Simulation summary

r2SCAN gives C replacing Zn in zinc-blende ZnSe in F-43m a displacement of the C atom from the lattice site (charge -1) of 2.80 Å.